First-principles data

HfIrPdIn (space group F-43m); DFT-r2SCAN; interband part of Im ε(ω) at a photon energy of 3 eV 13; interband part of Im ε(ω) at a photon energy of 5 eV 15
YbTaH7 (space group P21/m); DFT-r2SCAN; interband part of Im ε(ω) at a photon energy of 0.5 eV 9.4; interband part of Im ε(ω) at a photon energy of 0.75 eV 13; interband part of Im ε(ω) at a photon energy of 1 eV 5.4; interband part of Im ε(ω) at a photon energy of 1.25 eV 1.4; interband part of Im ε(ω) at a photon energy of 1.5 eV 0.54; interband part of Im ε(ω) at a photon energy of 2 eV 1.8
La₃CO₂ (space group Immm); DFT-r2SCAN; interband part of Im ε(ω) at a photon energy of 0.5 eV 4.4; interband part of Im ε(ω) at a photon energy of 0.75 eV 5.7; interband part of Im ε(ω) at a photon energy of 1 eV 5.3; interband part of Im ε(ω) at a photon energy of 1.25 eV 4.9; interband part of Im ε(ω) at a photon energy of 1.5 eV 5.4; interband part of Im ε(ω) at a photon energy of 2 eV 4.2
Sr₂Pt₃InSi₄ (strontium platinum indium silicide) (space group P4̄m2); DFT-r2SCAN; interband part of Im ε(ω) at a photon energy of 3 eV 11; interband part of Im ε(ω) at a photon energy of 5 eV 7.8
YScNi₂Zn intermetallic (space group Imm2); DFT-r2SCAN; interband part of Im ε(ω) at a photon energy of 3 eV 14; interband part of Im ε(ω) at a photon energy of 5 eV 5.8
Ti₂TaFe₃ intermetallic (space group P4/mmm); DFT-r2SCAN; interband part of Im ε(ω) at a photon energy of 3 eV 24; interband part of Im ε(ω) at a photon energy of 5 eV 14
B2 YIr (space group Pm3̄m); DFT-r2SCAN; interband part of Im ε(ω) at a photon energy of 3 eV 7.9; interband part of Im ε(ω) at a photon energy of 5 eV 14
LaCu₂AsN (space group Cmcm); DFT-r2SCAN; interband part of Im ε(ω) at a photon energy of 0.5 eV 32; interband part of Im ε(ω) at a photon energy of 0.75 eV 20; interband part of Im ε(ω) at a photon energy of 1 eV 15; interband part of Im ε(ω) at a photon energy of 1.25 eV 8.2; interband part of Im ε(ω) at a photon energy of 1.5 eV 5.3; interband part of Im ε(ω) at a photon energy of 2 eV 9.4